Computed values

[MACE-MPA-0 (machine-learned potential)] HfO6TaV2 in R3, no. 146 (remark: not the ground state; without LO-TO splitting): highest-frequency Γ mode without LO–TO splitting = 592 cm^-1